Simulation summary

amorphous SiO2 with 4.1 OH per nm², reaction O-H* + Hf(NMe2)4 → O-Hf(NMe2)3* + HNMe2 (Hf(NMe2)4 = tetrakis(dimethylamido)hafnium) at a full inhibitor layer of tris(dimethylamino)(methyl)silane (bound by SiMe(NMe2)3 + H* → SiC5H15N2* + C2H7N; 1.4 per nm²), 1.45 nm² cell | ωB97M-V//r2SCAN+rVV10 (remark: not checked against measurements; one patch of a glass that a learned potential made; the slab has a lower form) | transition-state energy relative to the separated reactants: -0.61 eV | surface reaction barrier starting from the adsorbed state: 0.43 eV | reaction energy before product desorption, relative to the separated reactants: -1.50 eV | overall energy change of reaction from isolated reactants to isolated products: -1.03 eV